Calculations on SbS2 (C2/m) (-0.5% biaxial strain in the (001) plane) with r2SCAN+D3(BJ) yield a strain energy of 0.356 meV atom⁻¹ and a ⟨σ∥⟩ (tension positive) of -0.494 GPa.
With HSE06, we obtain for CaMgSeS (Amm2) (-1.2% uniaxial strain along [010]) a softest optical mode frequency at q = 0 (negative if unstable) of -120.6 1/cm.
With HSE06, we obtain for CGe2Si5 (I-42m) a formation energy from the elements of 0.13 eV/atom.
With EAM (force field), we obtain for TaPt (Cmcm) an average volume per atom of 17.0 Å3/atom.
Calculations on MoTaV2Ge2 (P4mm) with SG4 yield a DOS within ~0.2 eV of EF of 0.750 states/eV per atom.
Calculations on CaAuO2 (C2/m) with PBEsol+D3 yield an effective mass of electrons of 0.32 m_0.
Calculations on TiTaV2Ge2 (P4mm) with r²SCAN (remark: without LO-TO splitting) yield an ω_max(Γ) of 328 1/cm.
Calculations on α-Al4SiC4 (+2% uniaxial strain along [1-100]) with PBE0 (remark: without LO-TO splitting) yield an ω_max(Γ) of 933 1/cm.
With r²SCAN, we obtain for HfInTe2 (R-3m) an ab-plane ρ × λ of 16.31 10⁻¹⁶ Ω m² and a bulk resistivity × MFP, c direction of 90.31 10⁻¹⁶ Ω m².
With LDA, we obtain for Sn2PtWS3Se5 (Pm) (remark: doubtful: it includes the strain energy of another functional's geometry) a formation energy from the elements of -0.33 eV/atom.
Calculations on Ge3Si (Pmma) with r²SCAN yield a maximum first-shell Si–neighbour separation r_max of 2.410 angstrom.
Calculations on In6Bi3Pt (Cm) with PBEsol yield a formation energy from the elements of -0.07 eV/atom.
With PET-OMat-S (machine-learned potential), we obtain for Pb3MgSe2Te2 (R3m) a formation energy from the elements of -0.60 eV/atom.
With N12, we obtain for Lu2TaNbSe8 (C2) a formation energy from the elements of -0.93 eV/atom.
With HSE06, we obtain for Ca2Mg2SeS3 (Amm2) a calculated band gap of 3.64 eV.
Calculations on K2MgGeSe2S2 (C2) with PET-MAD-S 1.6 (machine-learned potential) yield a bulk elastic modulus of 26 GPa.
With TASK, we obtain for HgBiOSe (C2) an orientationally averaged effective hole mass (harmonic average) of 0.902 m_0.
With HSE06, we obtain for Y2SnAlC (P4/mmm) a softest optical mode frequency at q = 0 (negative if unstable) of 91.10 1/cm.
Calculations on La2PdAgGe2 (P-6m2) with HISS yield a calculated band gap of 0.00 eV.
Calculations on Be2ZnHgS4 (P-42m) with N12-SX yield a calculated band gap of 3.03 eV.
Calculations on K3RbI4 (Cmmm) with PBEsol yield a calculated band gap of 3.84 eV.
With MEAM (force field), we obtain for 4H-silicon carbide (P63mc) (+1.6% uniaxial strain along [11-20]) a strain energy of 2.958 meV atom⁻¹ and a uniaxial stress (tension positive) of 5.713 GPa.
With HSE06, we obtain for TiNbCAs (P63mc) an average volume per atom of 13.5 Å3/atom.
With r2SCAN-L, we obtain for RhIr2Al3 (P4/mmm) an average volume per atom of 13.5 Å3/atom.